Calculated properties

formula	space group	case	functional	remark	E_surf [J m-2]
sulvanite Cu3VS4	P-43m	(100) surface	r2SCAN	-	0.57
CaHgZn2Te4	I-42m	(102) surface	r²SCAN+rVV10	-	0.31
tetragonal Li₄RuH₅(001) surface	I4/m	-	PBEsol	-	0.73
monoclinic Ca₅P₈(010) surface	C2/m	-	r²SCAN+rVV10	-	0.85
Co4GaSn3	R3	(2-1-13) surface	r2SCAN	-	0.94
cubic LiScSe₂(100) surface	Fd3̄m	-	r²SCAN+rVV10	-	0.55
monoclinic Cu₂Al₂TeS₃(101) surface	C2	-	r2SCAN	-	0.53
orthorhombic Sc₂Zn(131) surface	Cmcm	-	r2SCAN	-	1.38
monoclinic MnCoSi₂(101) surface	P2₁	-	r2SCAN	-	1.77
trigonal Fe₇Co₂(011̄2) surface	P3̄m1	-	r2SCAN	-	2.71
monoclinic Ca₄Ni₂RhC₅(111) surface	C2/m	treated as non-magnetic	r2SCAN	-	1.02
tetragonal LiMgSbO₄(101) surface	P4₁22	-	r²SCAN+rVV10	perhaps lowered by a distortion	1.60
monoclinic V₈MoCr₂(310) surface	C2/m	-	r2SCAN	-	2.80
orthorhombic Hf₃V₂Ga₆(101) surface	Pmmn	-	r2SCAN	-	1.77
BiCu3Ni4O12	Im-3	(301) surface	r2SCAN	-	1.32
monoclinic InSb₃Se₆(103̄) surface	P2₁/m	-	r²SCAN+rVV10	-	0.28
TiV5	P-1	(120) surface	r2SCAN	-	2.24
V5Mn4Os	P4/mmm	(001) surface	r2SCAN	-	2.26
La6FeTl2	C2/m	(110) surface, no spin	r2SCAN	-	0.59
Fe4CoAl	P3m1	(02-21) surface	r2SCAN	-	2.63
monoclinic Mn₆Fe₇(201̄) surface	C2/m	-	r2SCAN	-	2.22
trigonal Ni₁₀ZnP₃(112̄0) surface	P3̄m1	treated as non-magnetic	r2SCAN	-	1.86
hexagonal Ti₂GeN(202̄1) surface	P6₃/mmc	-	r2SCAN	-	1.63
Mg3Ru2	P4132	(100) surface	r2SCAN	-	1.51
orthorhombic Ag₃PS₄(110) surface	Pmn2₁	-	r2SCAN	-	0.22
triclinic Ag₃Cu₃P₂S₈(010) surface	P1	-	r2SCAN	-	0.21
rhombohedral Ca₂PH(0001) surface	R3̄m	-	r2SCAN	-	0.37
tetragonal CaAg₂Cd₉(310) surface	I4₁/amd	-	r2SCAN	perhaps lowered by a distortion	0.73
tetragonal AgCuZnGeTe₄(103) surface	I4̄	-	r²SCAN+rVV10	-	0.48
orthorhombic Mo₄N₃(121) surface	Imm2	-	r2SCAN	-	2.52
triclinic Na₂ZrGe₂O₇(110) surface	P1̄	-	r2SCAN	-	0.90
PtS-type PtO(110) surface	-	-	r²SCAN+rVV10	-	1.64